Calculated properties

| Compound | Symmetry | Case | Functional | Remark | Specific surface energy [J/m²] |
|---|---|---|---|---|---|
| orthorhombic La4NiO8(111) slab | Cmmm, No. 65 | no spin | r2SCAN+U+rVV10 | - | 1.3 |
| monoclinic Hf3Pd3Al2(112) slab | C2/m, No. 12 | - | r²SCAN | perhaps lowered by a distortion | 1.7 |
| cubic W7Mo24Zn(331) slab | Fm-3m, No. 225 | - | r²SCAN | - | 3.3 |
| rhombohedral Ni15O16(10-14) slab | R-3m, No. 166 | - | r²SCAN | - | 1.0 |
| CaGa5 | P6/mmm | (0001) surface | LDA | - | 0.6 |
| trigonal Sn3Te2Se(10-13) slab | P-3m1, No. 164 | - | r2SCAN+rVV10 | perhaps lowered by a distortion | 0.3 |
| Cu2MnTe3 | Pmmn | (102) surface | r2SCAN+rVV10 | - | 0.3 |
| CdAs2 | I4122 | (110) surface | r2SCAN+rVV10 | - | 0.7 |